Relaxed structures from a DFT study of N on O's site near the interface of amorphous HfO2 on amorphous InGaZn4O7

They can include metastable forms and reference structures, such as a clean host or a free molecule. Learned potentials proposed many of the starting structures, and made any amorphous part.

A periodic cell (Ga11Hf40In11NO156Zn44, net moment 1 μB), relaxed in r2SCAN:
263
Lattice="11 0 0 0 11 0 0 0 26.5684" pbc="T T T"
O 4.405 8.584 0.114
In 2.47 2.645 0.562
O 2.941 6.453 0.634
O 10.94 7.093 0.606
O 6.778 8.995 0.929
O 9.675 9.498 0.918
Zn 0.127 10.89 1.024
Zn 7.321 7.112 1.139
O 1.86 9.961 1.208
O 1.483 4.338 1.311
O 6.132 5.559 1.304
Zn 5.771 1.76 1.43
Zn 2.833 8.339 1.389
In 7.978 10.56 1.645
O 5.108 10.932 1.553
Zn 4.385 6 1.981
N 10.563 1.297 2.234
Zn 10.111 7.955 2.205
Zn 3.26 10.949 2.165
O 2.69 1.815 2.433
O 7.511 1.415 2.525
O 5.245 3.308 2.453
Zn 5.533 9.095 2.535
O 8.791 4.079 2.706
Zn 6.828 4.35 2.701
O 8.398 7.223 2.793
Ga 9.084 2.302 2.926
O 4.176 7.798 2.853
Zn 1.432 5.101 3.072
Zn 0.946 1.875 3.466
O 3.395 5.405 3.607
O 7.025 9.891 3.596
O 0.113 6.423 3.65
In 3.706 3.214 3.788
O 10.246 9.13 3.94
O 3.961 10.586 4.013
In 8.983 5.686 4.123
Zn 5.802 0.271 4.299
O 1.643 3.48 4.355
O 7.004 4.885 4.615
Ga 3.562 7.032 4.603
O 2.155 8.359 4.553
Zn 8.209 8.721 4.555
O 9.72 1.839 4.667
Zn 10.152 10.94 4.707
Ga 0.388 7.888 4.761
O 1.242 0.325 5.024
O 5.029 2.082 5.008
Ga 2.696 10.041 5.163
Zn 6.37 3.362 5.527
O 8.232 7.173 5.691
O 5.008 7.384 5.688
Zn 0.999 4.692 5.836
O 9.999 4.957 5.866
Zn 6.476 6.146 6.102
O 8.868 10.332 6.091
Zn 9.521 3.077 6.179
O 2.353 6.079 6.23
O 5.996 10.853 6.331
Ga 1.153 1.373 6.571
O 0.075 7.901 6.57
Zn 4.657 1.283 6.739
Zn 5.346 8.994 6.705
O 7.716 2.423 6.798
Ga 7.68 0.483 6.913
O 0.467 3.025 6.906
O 5.316 4.506 6.895
O 3.27 9.486 6.868
O 2.823 1.126 7.343
In 9.437 6.564 7.335
Zn 10.208 9.555 7.359
Zn 3.664 5.294 7.476
Zn 1.962 7.66 7.54
O 0.062 0.331 7.655
O 7.606 5.506 7.985
O 6.322 8.341 8.319
In 6.546 3.64 8.437
Ga 2.645 10.472 8.439
O 5.19 2.001 8.491
O 7.678 0.254 8.732
Zn 0.64 3.893 8.702
O 10.675 5.571 8.732
O 9.388 8.388 8.746
O 3.454 6.901 8.834
O 1.411 9.117 8.797
O 2.598 4.152 8.891
Zn 3.297 2.355 9.198
Ga 0.22 0.935 9.4
Zn 4.618 8.354 9.42
Zn 5.734 0.529 9.602
In 6.725 6.454 9.608
O 4.172 10.248 9.576
O 2.028 0.787 9.797
O 10.668 2.606 9.799
In 7.693 9.339 9.786
O 5.333 4.891 10.045
In 10.934 8.949 10.305
Zn 8.255 1.339 10.427
O 7.348 3.104 10.417
O 10.095 10.894 10.371
In 3.28 5.515 10.453
Ga 10.277 5.914 10.467
O 6.043 8.003 10.836
O 8.424 6.118 10.881
O 4.054 2.097 11.04
O 0.533 7.116 11.065
O 6.886 10.983 11.088
Zn 5.558 3.347 11.381
O 8.933 8.875 11.493
In 3.325 10.988 11.52
Zn 8.409 4.259 11.631
O 10.411 4.545 11.72
Zn 10.76 2.615 11.76
O 1.579 9.801 11.912
O 2.284 4.6 12.088
O 3.705 6.908 12.076
Zn 2.055 7.959 12.168
O 9.072 1.592 12.297
Zn 9.421 10.626 12.251
Zn 2.728 2.665 12.397
Zn 8.307 7.389 12.542
Ga 5.166 7.95 12.56
O 4.711 9.74 12.58
Zn 6.378 10.781 12.948
O 1.006 1.812 12.969
Zn 0.558 5.44 13.068
O 5.133 4.013 13.182
O 6.55 7.034 13.405
O 3.71 0.934 13.466
O 8.17 4.096 13.556
Zn 3.464 5.101 13.646
Zn 1.043 10.861 13.694
O 6.529 1.614 13.794
O 1.393 7.108 13.77
Ga 8.263 2.265 13.873
O 9.549 6.658 13.873
O 10.208 9.963 13.887
Zn 6.477 5.095 13.965
Zn 10.746 8.11 14.343
O 7.172 9.592 14.294
O 2.94 3.198 14.385
O 10.924 4.258 14.628
Zn 4.076 10.26 14.598
Hf 4.794 2.236 14.696
O 4.524 8.204 14.721
O 2.179 9.72 14.879
Hf 1.126 2.682 14.988
O 9.314 1.52 15.191
Hf 9.266 5.243 15.326
Hf 2.586 7.704 15.409
Hf 8.755 10.313 15.398
O 3.096 5.746 15.475
Hf 6.517 7.849 15.528
O 0.976 0.85 15.624
O 7.25 5.889 15.602
O 4.762 0.68 16.031
O 5.08 3.756 16.073
O 8.47 8.334 16.129
O 8.179 3.747 16.227
O 0.653 7.918 16.158
O 7.536 0.452 16.564
O 10.262 9.967 16.648
O 1.838 3.298 16.803
Hf 1.32 10.244 16.87
O 5.385 6.557 17.028
O 5.883 9.096 17.026
O 9.798 6 17.1
Hf 8.73 2.062 17.234
Hf 3.376 4.636 17.179
O 2.918 8.746 17.177
Hf 6.598 4.715 17.385
Hf 10.118 7.991 17.488
Hf 5.838 0.067 17.682
O 1.958 0.65 18.102
O 10.244 3.493 18.069
Hf 4.484 7.916 18.194
O 10.147 0.999 18.293
O 7.254 2.869 18.352
O 2.988 6.232 18.404
Hf 0.909 2.263 18.491
O 4.896 4.277 18.535
O 0.4 9.309 18.655
O 7.697 5.823 18.761
O 7.491 0.285 19.033
O 8.78 8.646 18.952
O 4.704 9.875 18.983
O 5.091 1.478 19.222
O 2.317 3.783 19.193
Hf 9.592 5.099 19.189
O 0.219 6.72 19.28
Hf 9.342 10.604 19.61
O 5.616 7.413 19.86
Hf 4.181 3.219 20.115
Hf 1.812 5.614 20.145
Hf 7.221 1.997 20.328
Hf 7.661 7.642 20.296
O 8.669 3.623 20.419
Hf 1.075 8.779 20.426
O 0.608 1.926 20.47
Hf 4.366 10.965 20.588
O 2.409 10.281 20.699
O 10.951 4.628 20.758
O 2.684 7.497 20.777
O 8.986 1.133 20.883
O 8.953 6.356 20.992
O 5.912 3.424 21.11
O 10.867 10.326 21.075
O 3.34 1.661 21.201
O 3.452 4.822 21.31
O 8.348 9.515 21.31
O 6.177 0.525 21.451
Hf 10.069 2.749 21.575
Hf 4.694 7.373 21.718
Hf 1.555 0.753 21.89
O 4.779 9.432 21.889
O 10.981 7.901 22.043
O 6.748 7.941 22.18
O 1.357 5.804 22.407
Hf 10.169 5.896 22.541
O 5.726 5.878 22.649
O 1.465 2.959 22.749
Hf 6.693 9.998 22.663
O 7.819 2.531 22.757
Hf 9.994 9.862 22.946
O 10.79 1.067 23.044
Hf 6.48 4.058 22.992
O 1.372 9.691 23.121
O 10.207 3.932 23.237
Hf 2.711 4.376 23.224
O 3.624 7.468 23.425
O 4.574 3.414 23.538
O 8.228 5.455 23.543
Hf 1.578 7.632 23.461
O 8.319 10.853 23.617
O 2.54 0.79 23.735
O 8.908 8.24 23.807
Hf 7.113 7.093 24.141
O 5.764 0.613 24.218
O 10.964 6.761 24.514
O 6.147 8.936 24.513
Hf 7.75 1.489 24.645
Hf 4.122 1.715 24.625
Hf 0.369 2.482 24.573
O 2.421 5.729 24.788
Zn 9.013 4.177 24.961
O 10.704 9.821 24.96
O 2.366 3.109 25.087
O 7.001 3.493 25.052
Hf 1.817 10.396 25.118
O 9.473 2.123 25.27
O 5.597 6.098 25.252
O 2.096 8.386 25.315
Hf 3.908 7.134 25.463
O 10.885 4.209 25.687
Hf 9.851 8.128 25.717
O 3.702 0.023 25.796
O 8.178 7.033 25.951
O 1.012 1.091 26.114
Hf 5.573 10.149 26.109
Zn 5.776 4.373 26.31
O 7.18 0.515 26.413
O 4.609 2.643 26.444
Hf 1.059 5.655 26.362

A periodic cell (Ga11Hf40In11NO156Zn44, charge +1), relaxed in r2SCAN:
263
Lattice="11 0 0 0 11 0 0 0 26.5684" pbc="T T T"
O 4.38 8.601 0.126
O 10.947 7.063 0.541
O 2.929 6.474 0.673
O 9.68 9.408 0.816
In 1.456 2.431 0.902
O 6.787 8.966 0.863
Zn 0.152 10.661 1.004
Zn 7.332 7.101 1.062
O 6.148 5.569 1.288
Zn 5.79 1.802 1.41
Zn 2.841 8.363 1.401
O 1.299 4.42 1.514
In 8.005 10.531 1.504
O 5.134 10.962 1.509
O 1.831 9.927 1.623
N 10.644 1.423 1.866
Zn 4.403 6.024 1.931
Ga 9.128 2.497 2.147
Zn 10.169 7.869 2.139
Zn 3.323 0.013 2.202
O 7.652 1.476 2.229
Zn 5.57 9.156 2.424
O 2.676 1.857 2.531
O 5.371 3.294 2.552
O 8.838 4.195 2.558
Zn 6.859 4.454 2.715
O 8.421 7.19 2.757
O 4.279 7.836 2.836
Zn 1.529 5.143 3.239
O 10.466 1.466 3.446
O 7.103 9.965 3.517
O 3.482 5.469 3.64
O 0.143 6.406 3.715
In 3.815 3.273 3.807
O 10.29 9.029 3.85
Zn 1.317 1.805 3.903
In 9.073 5.678 4.131
O 4.001 10.616 4.066
Zn 8.18 8.583 4.294
Zn 5.838 0.217 4.363
Ga 3.728 7.133 4.527
Zn 10.246 10.819 4.511
O 1.83 3.543 4.565
O 7.13 4.879 4.636
O 2.236 8.337 4.618
Ga 0.452 7.885 4.78
O 5.104 2.063 5.043
O 1.276 0.257 5.19
Ga 2.778 10.014 5.23
Zn 6.404 3.38 5.519
O 8.286 7.222 5.649
O 5.097 7.411 5.706
O 10.046 5.007 5.924
Zn 1.04 4.706 5.983
O 9.092 10.674 6.032
Zn 6.558 6.159 6.122
O 2.308 6.085 6.401
O 6.11 10.859 6.357
O 0.089 7.99 6.572
Ga 1.176 1.339 6.734
Zn 9.479 3.35 6.673
Zn 4.705 1.265 6.76
O 7.802 2.487 6.804
Zn 5.418 9.007 6.769
Ga 7.761 0.547 6.941
O 5.357 4.526 6.878
O 3.393 9.545 6.922
O 0.398 2.983 6.954
In 9.465 6.679 7.35
Zn 10.217 9.641 7.33
O 2.876 1.167 7.42
Zn 3.721 5.321 7.49
Zn 1.97 7.622 7.63
O 0.17 0.284 7.821
O 7.641 5.548 7.96
O 6.384 8.356 8.361
O 5.261 2.007 8.485
In 6.526 3.698 8.478
Ga 2.7 10.469 8.494
O 7.762 0.284 8.744
O 10.646 5.546 8.722
O 9.424 8.46 8.718
Zn 0.711 3.919 8.793
O 2.643 4.145 8.905
O 3.548 6.898 8.874
O 1.522 9.076 8.862
Zn 3.361 2.36 9.224
Ga 0.285 0.947 9.539
Zn 4.656 8.376 9.479
In 6.754 6.487 9.62
O 4.233 10.269 9.612
Zn 5.763 0.578 9.663
O 10.698 2.626 9.828
In 7.726 9.368 9.813
O 2.091 0.789 9.868
O 5.38 4.899 10.042
In 10.976 8.966 10.319
Zn 8.299 1.369 10.436
O 7.388 3.129 10.413
O 10.126 10.898 10.435
In 3.323 5.519 10.474
Ga 10.291 5.925 10.469
O 8.444 6.135 10.874
O 6.069 8.014 10.876
O 4.131 2.099 11.041
O 0.572 7.112 11.025
O 6.935 -0.001 11.099
Zn 5.612 3.351 11.408
O 8.964 8.863 11.491
In 3.343 10.981 11.55
Zn 8.419 4.291 11.651
O 10.422 4.57 11.73
Zn 10.758 2.652 11.81
O 1.588 9.789 11.911
O 2.298 4.587 12.069
O 3.724 6.899 12.101
Zn 2.071 7.951 12.172
O 9.084 1.613 12.307
Zn 9.409 10.63 12.271
Zn 2.763 2.663 12.394
Zn 8.308 7.401 12.559
Ga 5.174 7.956 12.605
O 4.731 9.751 12.593
O 1.029 1.818 12.956
Zn 6.39 10.792 12.954
Zn 0.56 5.45 13.089
O 5.139 4.024 13.175
O 6.562 7.023 13.421
O 3.705 0.947 13.455
O 8.172 4.109 13.563
Zn 3.475 5.12 13.618
Zn 1.046 10.861 13.687
O 6.533 1.628 13.775
O 1.387 7.115 13.767
Ga 8.267 2.28 13.883
O 9.556 6.654 13.877
O 10.212 9.966 13.884
Zn 6.476 5.091 13.991
Zn 10.742 8.117 14.339
O 7.179 9.583 14.27
O 2.946 3.207 14.394
O 10.922 4.255 14.625
Zn 4.078 10.263 14.608
Hf 4.798 2.24 14.684
O 4.524 8.201 14.704
O 2.185 9.715 14.865
Hf 1.131 2.683 14.981
O 9.319 1.523 15.188
Hf 9.273 5.25 15.343
O 3.099 5.754 15.43
Hf 2.577 7.713 15.416
Hf 8.745 10.32 15.379
Hf 6.512 7.84 15.535
O 0.983 0.844 15.587
O 7.261 5.89 15.619
O 4.751 0.683 16.011
O 5.095 3.767 16.036
O 8.469 8.338 16.113
O 8.183 3.746 16.22
O 0.644 7.927 16.154
O 7.52 0.462 16.53
O 10.25 9.988 16.629
O 1.817 3.306 16.804
Hf 1.309 10.271 16.863
O 5.367 6.567 17.007
O 5.867 9.1 17.005
Hf 3.37 4.63 17.114
O 9.805 6.011 17.122
Hf 8.715 2.06 17.227
O 2.899 8.777 17.176
Hf 6.587 4.709 17.374
Hf 10.102 8.016 17.472
Hf 5.832 0.065 17.66
O 1.932 0.695 18.078
O 10.231 3.504 18.063
Hf 4.455 7.917 18.185
O 10.143 1.021 18.294
O 7.227 2.864 18.33
O 2.95 6.224 18.301
Hf 0.891 2.299 18.512
O 4.868 4.265 18.495
O 0.336 9.371 18.644
O 7.668 5.815 18.74
O 8.739 8.654 18.912
O 7.483 0.289 18.992
O 4.722 9.87 18.967
O 5.071 1.484 19.202
O 2.293 3.793 19.214
Hf 9.55 5.099 19.182
O 0.249 6.816 19.303
Hf 9.34 10.594 19.557
O 5.604 7.392 19.823
Hf 4.163 3.223 20.081
Hf 1.821 5.666 20.071
Hf 7.184 1.977 20.31
Hf 7.635 7.658 20.271
O 8.625 3.624 20.382
Hf 1.054 8.768 20.379
O 0.606 1.992 20.52
O 2.37 10.31 20.543
Hf 4.33 10.964 20.549
O 2.733 7.562 20.595
O 10.922 4.654 20.742
O 8.958 1.104 20.848
O 8.958 6.387 20.93
O 10.852 10.336 21.048
O 5.872 3.401 21.107
O 3.304 1.664 21.177
O 3.554 5 21.176
O 8.315 9.498 21.276
O 6.139 0.501 21.422
Hf 9.983 2.723 21.57
Hf 4.655 7.36 21.655
Hf 1.556 0.706 21.826
O 4.678 9.423 21.88
O 6.68 7.954 22.139
O 10.917 7.975 22.056
O 1.379 5.939 22.302
Hf 10.2 5.868 22.454
O 5.701 5.864 22.647
O 7.829 2.515 22.668
Hf 6.57 10.005 22.686
Hf 9.843 9.846 22.827
O 10.819 1.139 22.959
O 1.721 3.276 23.014
Hf 6.512 4.053 22.963
O 1.644 9.702 22.968
Hf 2.949 4.702 23.135
O 10.272 3.915 23.214
O 8.238 5.461 23.416
O 3.52 7.239 23.351
Hf 1.491 7.703 23.458
O 8.248 10.865 23.547
O 4.594 3.475 23.635
O 2.348 0.993 23.762
O 8.79 8.249 23.777
Hf 7.072 7.049 24.073
O 5.679 0.594 24.231
Hf 0.504 2.46 24.506
O 10.933 6.679 24.459
O 6.012 8.87 24.481
Hf 7.727 1.497 24.619
O 10.779 9.605 24.69
Hf 4.018 1.878 24.841
Zn 9.096 4.146 24.889
O 2.445 5.64 24.89
O 7.145 3.562 24.969
Hf 1.821 10.419 24.95
O 9.5 2.081 25.15
O 5.564 6.104 25.246
O 2.133 8.408 25.277
Hf 3.878 7.148 25.459
O 2.335 2.865 25.64
Hf 9.825 8.043 25.612
O 3.624 0.009 25.76
O 10.922 4.087 25.772
O 8.174 6.928 25.882
O 0.782 0.816 26.032
Hf 5.529 10.175 26.021
Zn 5.868 4.395 26.248
O 7.256 0.369 26.274
O 5.045 2.616 26.376
Hf 1.081 5.574 26.428

A periodic cell (Ga11Hf40In11NO156Zn44, charge +1, net moment 2 μB), relaxed in r2SCAN:
263
Lattice="11 0 0 0 11 0 0 0 26.5684" pbc="T T T"
O 4.409 8.606 0.121
O 10.944 7.093 0.559
O 2.962 6.481 0.667
In 1.378 2.534 0.865
O 6.758 8.988 0.94
O 9.7 9.454 0.866
Zn 7.334 7.132 1.13
Zn 0.128 10.768 1.091
O 6.159 5.58 1.327
O 1.893 9.976 1.277
Zn 2.877 8.37 1.438
O 5.13 0.003 1.497
Zn 5.887 1.794 1.451
O 1.312 4.507 1.497
In 8.007 10.508 1.616
N 10.74 1.522 1.945
Zn 4.404 6.014 1.993
Zn 3.285 0.075 2.126
Zn 10.153 7.902 2.183
O 7.682 1.438 2.374
O 2.534 1.843 2.533
O 5.28 3.294 2.484
Zn 5.519 9.16 2.521
Ga 9.215 2.371 2.739
O 8.81 4.132 2.688
Zn 6.842 4.377 2.725
O 8.405 7.265 2.796
O 4.218 7.818 2.875
Zn 1.458 5.209 3.24
O 3.439 5.437 3.637
O 7.037 9.957 3.583
Zn 0.925 1.904 3.727
O 0.088 6.52 3.657
In 3.694 3.225 3.756
O 10.255 9.183 3.896
O 3.977 10.594 3.974
In 9.004 5.717 4.131
Zn 5.783 0.259 4.36
O 10.004 1.897 4.47
O 1.696 3.557 4.464
Zn 8.204 8.706 4.471
O 7.034 4.906 4.624
Ga 3.606 7.071 4.615
O 2.175 8.378 4.563
Zn 10.166 10.942 4.714
Ga 0.39 7.968 4.77
O 5.029 2.089 5.004
O 1.266 0.321 5.091
Ga 2.736 10.056 5.159
Zn 6.365 3.38 5.51
O 8.256 7.208 5.678
O 5.038 7.41 5.714
Zn 1.029 4.726 5.938
O 10.029 4.975 5.86
Zn 9.57 3.082 6.118
Zn 6.504 6.168 6.115
O 8.9 10.411 6.085
O 2.367 6.122 6.274
O 6.009 10.872 6.359
Ga 1.184 1.371 6.645
O 0.077 7.952 6.574
O 7.785 2.429 6.697
Zn 5.362 9.013 6.747
Zn 4.676 1.325 6.751
Ga 7.691 0.516 6.923
O 0.451 3.014 6.927
O 5.337 4.52 6.887
O 3.304 9.53 6.87
In 9.454 6.595 7.333
O 2.857 1.164 7.393
Zn 10.198 9.588 7.37
Zn 3.698 5.322 7.485
Zn 1.978 7.677 7.559
O 0.093 0.325 7.702
O 7.615 5.547 7.973
O 6.349 8.367 8.345
In 6.566 3.684 8.438
O 5.24 2.034 8.487
Ga 2.672 10.483 8.458
O 7.707 0.291 8.736
Zn 0.642 3.902 8.727
O 10.682 5.585 8.728
O 9.402 8.409 8.747
O 3.492 6.918 8.847
O 1.46 9.115 8.822
O 2.604 4.166 8.883
Zn 3.322 2.378 9.202
Ga 0.24 0.944 9.442
Zn 4.636 8.377 9.449
Zn 5.752 0.566 9.617
In 6.738 6.483 9.616
O 4.202 10.273 9.584
O 2.045 0.794 9.823
O 10.675 2.615 9.817
In 7.714 9.367 9.796
O 5.349 4.91 10.03
In 10.956 8.958 10.309
Zn 8.28 1.373 10.419
O 7.373 3.137 10.408
In 3.29 5.527 10.448
O 10.105 10.892 10.38
Ga 10.287 5.932 10.467
O 8.435 6.136 10.88
O 6.051 8.018 10.859
O 4.082 2.111 11.028
O 6.911 0.004 11.086
O 0.555 7.123 11.059
Zn 5.58 3.366 11.366
In 3.331 -0.001 11.519
O 8.943 8.879 11.497
Zn 8.421 4.284 11.64
O 10.422 4.568 11.725
Zn 10.777 2.644 11.778
O 1.587 9.809 11.916
O 2.293 4.6 12.076
O 3.713 6.9 12.096
Zn 2.07 7.969 12.169
Zn 9.419 10.64 12.242
O 9.089 1.613 12.288
Zn 2.754 2.676 12.399
Zn 8.302 7.401 12.548
Ga 5.167 7.96 12.576
O 4.709 9.752 12.584
Zn 6.383 10.786 12.934
O 1.024 1.838 12.978
Zn 0.576 5.453 13.068
O 5.147 4.018 13.165
O 3.714 0.959 13.448
O 6.547 7.029 13.415
O 8.186 4.114 13.566
Zn 3.493 5.137 13.603
Zn 1.048 10.882 13.687
O 6.545 1.618 13.777
O 1.39 7.128 13.77
Ga 8.274 2.28 13.856
O 9.547 6.676 13.881
O 10.212 9.985 13.874
Zn 6.485 5.09 13.98
Zn 10.747 8.134 14.315
O 7.161 9.588 14.276
O 2.962 3.222 14.406
O 10.943 4.282 14.639
Zn 4.078 10.274 14.591
Hf 4.813 2.241 14.673
O 4.518 8.214 14.716
O 2.185 9.739 14.88
Hf 1.147 2.706 14.993
O 9.314 1.531 15.178
Hf 9.287 5.267 15.339
O 3.118 5.768 15.428
Hf 2.577 7.724 15.41
Hf 8.739 10.333 15.362
Hf 6.506 7.845 15.519
O 0.979 0.871 15.612
O 7.267 5.898 15.614
O 4.764 0.689 16.012
O 5.127 3.773 16.033
O 0.64 7.956 16.148
O 8.463 8.353 16.113
O 8.211 3.768 16.241
O 7.532 0.466 16.541
O 10.238 10.013 16.623
O 1.848 3.317 16.828
Hf 1.303 10.276 16.859
O 5.377 6.553 17.02
O 5.867 9.094 17.006
Hf 3.406 4.635 17.099
O 9.817 6.026 17.13
Hf 8.743 2.063 17.21
O 2.894 8.761 17.19
Hf 6.607 4.712 17.374
Hf 10.083 8.035 17.447
Hf 5.841 0.056 17.654
O 1.943 0.681 18.095
O 10.261 3.51 18.071
Hf 4.463 7.913 18.187
O 10.148 1.029 18.315
O 7.246 2.841 18.322
O 2.972 6.202 18.318
Hf 0.915 2.291 18.527
O 4.891 4.246 18.5
O 0.319 9.379 18.641
O 7.693 5.809 18.767
O 8.756 8.634 18.932
O 7.491 0.251 19.005
O 4.727 9.864 18.969
O 5.091 1.472 19.214
Hf 9.579 5.088 19.195
O 2.315 3.764 19.261
O 0.291 6.82 19.345
Hf 9.358 10.583 19.569
O 5.633 7.393 19.825
Hf 4.186 3.205 20.085
Hf 1.856 5.649 20.085
Hf 7.206 1.956 20.28
Hf 7.662 7.627 20.282
O 8.644 3.604 20.384
Hf 1.065 8.735 20.355
O 0.629 1.967 20.537
O 2.761 7.554 20.611
O 2.395 10.273 20.576
Hf 4.355 10.943 20.563
O 10.95 4.643 20.747
O 8.966 1.09 20.862
O 8.971 6.355 20.988
O 5.907 3.373 21.116
O 10.88 10.313 21.061
O 3.331 1.637 21.203
O 3.611 5.011 21.18
O 8.347 9.485 21.298
O 6.169 0.493 21.433
Hf 10.005 2.707 21.576
Hf 4.692 7.343 21.654
Hf 1.579 0.67 21.844
O 4.718 9.408 21.894
O 10.97 7.96 22.062
O 6.712 7.939 22.15
O 1.419 5.92 22.316
Hf 10.256 5.864 22.482
O 5.765 5.845 22.644
O 7.894 2.519 22.731
Hf 6.621 9.991 22.68
Hf 9.899 9.804 22.848
O 10.849 1.147 22.964
O 1.815 3.269 23.04
Hf 6.538 4.022 22.959
O 1.639 9.714 23.046
Hf 3.018 4.718 23.146
O 10.349 3.912 23.207
O 3.571 7.225 23.359
O 8.277 5.387 23.535
Hf 1.547 7.702 23.462
O 4.647 3.459 23.635
O 8.299 10.826 23.583
O 2.357 0.971 23.805
O 8.863 8.18 23.755
Hf 7.112 7.051 24.091
O 5.749 0.601 24.243
Hf 0.587 2.443 24.489
O 10.985 6.681 24.487
O 6.087 8.874 24.497
Hf 7.76 1.436 24.657
O 10.776 9.624 24.745
Hf 4.033 1.841 24.79
Zn 9.156 4.085 24.87
O 2.503 5.623 24.896
O 7.137 3.501 25.029
O 9.531 2.14 25.131
Hf 1.839 10.397 25.071
O 5.604 6.091 25.246
O 2.151 8.365 25.291
Hf 3.916 7.142 25.481
O 3.693 0.013 25.742
O 2.469 2.826 25.682
Hf 9.849 8.061 25.654
O 0.045 4.062 25.759
O 8.16 7.011 25.924
O 0.769 0.864 26.01
Hf 5.581 10.164 26.064
O 7.315 0.363 26.339
O 5.222 2.623 26.34
Zn 5.928 4.451 26.296
Hf 1.114 5.642 26.415
